Simulation summary

DFT (r2SCAN) predicts that a (31-1)-oriented surface of monoclinic Ag5YBa2S6 (C2/m) has a surface energy of 0.44 J/m².

DFT (r2SCAN) gives CaAcTl2 (Fm-3m) an E_form of -0.52 eV atom⁻¹.